Calculated properties

Task: estimate the r2SCAN+rVV10 result for MoNb2Se16V4W in Amm2.
Answer: maximum atom-resolved spin moment 1.129 μB

Task: estimate the HISS result for GeNb4Si3W2 in Immm.
Answer: electronic density of states near the Fermi level (within about 0.4 eV) 0.427 states/eV per atom

Task: estimate the PET-OMat-S (machine-learned potential) result for Cr3AlB4 in Pmmm.
Answer: E_f -0.43 eV per atom

Task: estimate the DFT-HSE06 result for BW2 in I4/mcm (uniaxially strained by -0.75% along [001]).
Answer: electronic density of states near the Fermi level (within about 0.2 eV) 0.431 states/eV per atom, E(ε) − E(0) 0.957 meV per atom and applied uniaxial stress (σ > 0 for tension) -3.546 GPa

Q: What does DFT (LDA) give for Ag2Si2Zn in C2/m (remark: without LO-TO splitting)?
A: The top zone-centre optical mode is 468 1/cm.

Q: What does DFT-HSE06 give for BiFSrZn in P4/nmm (+1% equibiaxial strain in (001))?
A: The computed direct gap Eg,dir is 0.396 eV, the E(ε) − E(0) is 1.235 meV per atom and the average of the two in-plane principal stresses (tension taken as positive) is 0.905 GPa.

Task: estimate the DFT-PBEsol result for Heusler ZrCo2Sn in Fm-3m.
Answer: electronic density of states near the Fermi level (within about 0.2 eV) 0.306 states/eV per atom, average band velocity magnitude at EF 3.594 10⁵ m/s and maximum atom-resolved spin moment 1.030 μB

Q: What does DFT-r2SCAN give for FeV3 in Pm-3n?
A: The density is 7.031 g cm⁻³, the mean nearest-neighbour distance is 2.378 Å, the lattice parameter a is 4.619 Å and the avg. NN distance at the Fe site (12 neighbors) is 2.582 Å.

Task: estimate the DFT-PBEsol result for Ga2S2Te in Immm.
Answer: electronic density of states near the Fermi level (within about 0.2 eV) 0.224 states/eV per atom

Task: estimate the DFT-HSE06 result for Bi2ClS4Tl in C2/m (pressure: 1.5 GPa).
Answer: computed direct gap Eg,dir 2.129 eV

Q: What does r2SCAN+rVV10 give for HfS4Sn in P-3m1 (remark: doubtful)?
A: The hole effective mass (harmonic mean over directions) is 2.475 m_e.

Q: What does r2SCAN+D3(BJ) give for C6H7NO3 in P21/m (pressure: 1.5 GPa)?
A: The computed direct gap Eg,dir is 3.466 eV.